Simulation summary

* CsRb3F8 (Immm): HSE06 CsF2–RbF2 mixing energy (I4/mmm endmembers as reference) 4.985 meV per atom